First-principles data

1. Cd5S2SeTe2 (space group C2/m): DFT-HSE06 calculated band gap 0.00 eV
2. Zn₂LaS₃ (space group P3̄m1, No. 164): DFT-HSE06 formation energy -1.10 eV/atom
3. NaAgTe (space group P4/nmm, No. 129): DFT-PBEsol electron effective mass 0.07 m_e
4. β-TeO₃, (0001) biaxial strain, ε = -3%: DFT-HSE06 calculated smallest direct gap 3.153 eV, energy relative to the unstrained cell 11.46 meV/atom, mean in-plane stress, positive in tension -5.160 GPa
5. Mo₂PtAg (space group Pmm2, No. 25): EAM (force field) (remark: without LO-TO splitting) highest zone-center phonon 198 cm-1
6. In₂Ga₃P₂Sb₃ (space group R3m, No. 160): PET-OMAD-S (machine-learned potential) bulk modulus 52 GPa
7. BaAg₂As₄ (space group Fddd, No. 70), same cell size and shape as BaAg₂P₄: DFT-HSE06 density of states within about 0.4 eV of the Fermi level 0.047 states/eV per atom
8. Cs₂PbH₄ (space group I4/mmm, No. 139): PET-MAD-S 1.6+D3(BJ) (machine-learned potential) formation energy -0.07 eV/atom